First-principles data

formula; symmetry; case; lab value; method; remark; formation enthalpy [eV per atom]
BN; Fm-3m; -; BN (hexagonal, P63/mmc): formation enthalpy -254.4 kJ/mol (298 K); DFT-LDA; doubtful: it includes the strain energy of another functional's geometry; -0.1
WNiGe; P4/nmm; -; -; MACE-MPA-0 (machine-learned potential); -; 0.0
NbMo; R-3m; -; -; MACE-MPA-0 (machine-learned potential); -; 0.2
Mo2ZrN3; P-6m2; -; -; PET-MAD-S 1.6 (machine-learned potential); -; -0.8
ordered In0.5Ga0.5Sb; Cm; Cm order with 54% unlike pairs; -; DFT-LDA; -; -0.1
GeSc2Se2Te2; I-4m2; -; -; r²SCAN; -; -1.1
ordered ZnS0.5Se0.5; R3m; -; -; PBE+D3(BJ); -; -0.8
ordered NiGe0.125Si0.875; Pm; -; -; GGA-PBEsol; doubtful: it includes the strain energy of another functional's geometry; -0.6
Ti3VC2N2; Cm; -; -; optB88-vdW; doubtful: it includes the strain energy of another functional's geometry; -1.3
rock-salt TaC; Fm-3m; -; formation enthalpy -34 kcal/mol (298 K); rSCAN; -; -0.7
SnZnSeTe; R3m; -; -; rev-vdW-DF2; -; -0.3
TaSbO5; Pmmm; -; -; GGA-PBEsol; -; -2.1